Computed values

## Na2LiBa4AgTe4F4 (P-4m2)
r²SCAN+rVV10 results
ΔEf: -2.47 eV/atom

## trigonal In2AsSe (P-3m1)
HSE06 hybrid DFT results
calculated band gap: 0.38 eV

## monoclinic LaRbSi2Te2O12 (C2)
r²SCAN+rVV10 results
calculated band gap: 3.29 eV

## CsDyCdS3 (Cmcm)
HSE06 hybrid DFT results
remark: 4f levels left out
calculated minimum vertical gap between the valence and conduction bands: 3.81 eV
calculated band gap with SOC: 3.68 eV

## orthorhombic La4O4SeS2 (Amm2)
r²SCAN+rVV10 results
calculated band gap: 2.51 eV

## monoclinic MgPH (C2), Na_Mg center
r²SCAN, against HSE06's band edges results
defect acceptor level above the valence band edge: 0.43 eV
deepest defect transition level, from the nearer of the VBM and CBM: 0.43 eV

## rhombohedral MnFeSnSb2P6O24 (R3)
r²SCAN+U results
ΔEf: -2.21 eV/atom

## tetragonal CuNi2Si (I4/mmm)
r2SCAN meta-GGA results
theoretical density: 8.09 g/cm³
cohesive energy per atom: 4.80 eV/atom
density of states at the Fermi level: 0.542 per eV per atom

## monoclinic Al20Pt6RhLi9 (C2/m)
BEEF-vdW results
total magnetic moment per atom: 0.00 μB per atom

## monoclinic Zn12CdMg11O24 (Pm)
r²SCAN+rVV10, averaged at 300 K results
average hole effective mass: 4.66 mₑ

## rhombohedral Ta3HgCaTl3O14 (R-3m)
G0W0@r²SCAN results
calculated electronic energy gap Eg in the G0W0 approximation: 2.05 eV

## tetragonal YAsTe (P4/nmm)
r2SCAN meta-GGA results
calculated band gap: 0.00 eV